Computed values

| Compound | Functional | Remark | log10 of the reverse rate constant in s⁻¹ at 300 °C |
|---|---|---|---|
| the reaction Mo(NH)Br3* → Mo(HBr)NBr2* on Mo/N-terminated β-Mo2N(001) | harmonic transition-state theory on RPBE//rev-vdW-DF2 | a bond is so stretched that an adsorbate may be little more than its pieces; the program warned about an electronic state | 11.6 |